DFT results

* rutile GeO2 (space group P4_2/mnm, No. 136), arsenic substitutional on oxygen: HSE nearest-neighbour As–Ge distance, charge state 0 2.18 Å, distance of the As atom from the lattice site, charge 0 0.41 Å, nearest-neighbour As–Ge distance, charge state -1 2.18 Å, distance of the As atom from the lattice site, charge -1 0.65 Å